First-principles data

Q: What does transition-state theory on r2SCAN+rVV10 give for the reaction Ru(chd)(CO)3 → Ru(chd)(CO)2* + CO (Ru(chd)(CO)3 = tricarbonyl(1,3-cyclohexadiene)ruthenium) at a full inhibitor layer of acetic acid (bound by AcOH + OH* → C2H3O2* + H2O; 0.7 per nm²) on methylated amorphous SiO2 as a model for SiOCH, with 2.8 Si–CH3 nm⁻² and 1.4 OH nm⁻² (surface cell area 1.45 nm², p = 10 Pa) (remark: not checked against measurements; an unconfirmed saddle; one patch of a glass that a learned potential made; the slab may have a lower form; with estimated vibrations)?
A: The Arrhenius activation energy of the reaction from the adsorbed state (250 °C) is 1.51 eV, the log10 of the prefactor of the reaction from the adsorbed state in s⁻¹ (250 °C) is 13.7, the log10 of the rate constant of the reaction from the adsorbed state in s⁻¹ (250 °C) is -0.8, the log10 of the reverse rate constant in s⁻¹ (250 °C) is 11.7 and the log10 of the reaction probability per collision (250 °C) is -14.4.